formula; symmetry; functional; formation energy from the elements [eV/atom]
Fe4CoAl4Ge; P4/m; r²SCAN; -0.18